First-principles data

Formula  Symmetry  System  Method  Result
ordered Sn0.5Si0.5C  P-4m2  +1% (100) biaxial strain, out-of-plane dimension fixed  DFT-PBEsol  energy relative to the unstrained cell 3.389 meV/atom; mean in-plane stress, positive in tension 4.254 GPa
WMo7N8  P2/m  +1% uniaxial strain along [100]  MACE-MPA-0 (machine-learned potential)  energy relative to the unstrained cell 1.617 meV/atom; uniaxial stress, positive in tension 5.179 GPa